First-principles data

Within LDA, V_H[0] in Ni2H (No. 164) (Ni-rich environment, 27 atoms per supercell) (remark: doubtful: it includes the strain energy of another functional's geometry) is found to have a defect formation energy of 0.4 eV.
Within r2SCAN, a Gd2B3C2(010) slab (No. 65) (6.8 Å thick film) (remark: doubtful: it includes the strain energy of another functional's geometry) is found to have a surface energy of 3.3 J/m².